Calculated properties

Q: What does r²SCAN give for MgZn2-type ScRe2?
A: The unscreened plasma energy of free electrons is 4.25 eV, the least unscreened plasma energy over polarisations is 3.99 eV, the lowest plasmon is 17.61 eV, the plasmonic quality −ε1/ε2 at 633 nm is 0.11, the sunlight absorbed by an opaque piece is 37 % and the daylight through a 10 nm film is 16 %.

Task: estimate the HSE06 result for rhombohedral ordered LiHg0.5Zn0.5F3 (R3, rhombohedral).
Answer: theoretical band gap 4.61 eV